{"compound": "monoclinic (P21/c) ZrO2 with Gd on 3.12% of the cation sites and Nb on 3.12% of the cation sites", "system": "stress-free, one quasi-random Zr30GdNbO64 cell", "method": "HSE06 on r2SCAN+rVV10 geometries", "remark": "not checked against measurements; 4f levels left out", "highest occupied level relative to that of the polar Pca2_1 phase, aligned at the anions [eV]": -0.02, "CBO with respect to the polar Pca21 phase, aligned at the anions [eV]": -0.08}
{"compound": "HfZrO4", "space_group": "Pc", "system": "F on O's site next to interstitial H, polar orthorhombic phase, Hf and Zr in alternate (001) planes, charge +1, spin 1/2, on the O site with 1 Hf and 2 Zr at a mean 2.11 Å, about C1 symmetry, nucleus: F with 2 Zr at 2.20 to 2.30 Å, 1 Hf at 2.25 Å and 1 O at 2.46 Å, part of the defect, 2.2 Å from the atom with the most spin", "method": "DD-PBE0 on HSE06 geometries", "remark": "this charge is never the stable one", "¹⁹F isotropic hfc constant [MHz]": -2.98, "¹⁹F axial hyperfine parameter (A∥ − a_iso)/2 [MHz]": 7.39, "net spin within the atom's Voronoi cell [electrons]": 0.016}
{"compound": "reaction SiF(SH)(g) + e⁻ → SiF⁻(g) + SH(g)", "method": "B2GP-PLYP-D3(BJ)//ωB97X-D3(BJ)", "remark": "not checked against measurements", "thermochemical threshold Eth(0 K) [eV]": 2.91}
{"compound": "gaseous InH(NH2)", "system": "name: amidohydridoindium", "method": "binary-encounter-Bethe (BEB) theory on Hartree-Fock orbitals with an ωB97M-V threshold", "remark": "not checked against measurements", "maximum total electron-impact ionization cross section [Å²]": 7.33, "position of the maximum in the electron ionisation cross-section [eV]": 73}
{"compound": "amorphous Ga2O3 with an O vacancy", "method": "DD-PBE0", "remark": "a learned potential made the glass; not checked against measurements", "σEm,LR over samples, from the deepest site, q = +2 [eV]": 0.25}
{"compound": "a-Al2O3/a-InGaZnO4 stack", "system": "Al atom (bonded to 6 O at 1.88 to 2.20 Å; 0.6 Å into the amorphous Al2O3 from the interface) in a stack", "method": "HSE06 ΔSCF", "remark": "atoms' shifts narrowly missed their lab check; one small model of the interface; the frozen core made Al's shifts 12% off in test molecules", "Al 2p core-electron binding energy shift (ΔCEBE), with the a-Al2O3 interior average set to zero [eV]": 0.49}
{"compound": "pseudomorphic Fe on Rh(111)", "method": "rev-vdW-DF2", "remark": "the same calculation in r2SCAN+rVV10 missed its lab check on wetting; a layer relaxed to another structure in this method", "energy cost per atom of growing monolayer 2 from strain-free bulk metal [eV]": 0.09, "energy cost per atom of growing monolayer 3 from strain-free bulk metal [eV]": 0.20}
{"compound": "gaseous AlH2Cp", "system": "10 Pa in 100 Pa of N2", "method": "unimolecular rate theory on ωB97M(2)//PBE0-D3(BJ)", "remark": "the same calculation in ωB97M-V missed its lab check on main-group rates", "log10 of an upper bound on the total one-step unimolecular decomposition rate in s⁻¹ at 100 °C": -17.7, "log10 of an upper bound on the total one-step unimolecular decomposition rate in s⁻¹ at 200 °C": -11.2, "log10 of an upper bound on the total one-step unimolecular decomposition rate in s⁻¹ at 300 °C": -7.0, "log10 of an upper bound on the total one-step unimolecular decomposition rate in s⁻¹ at 400 °C": -4.0, "lower-limit temperature for total one-step unimolecular decomposition at 0.01 s⁻¹ [°C]": 490}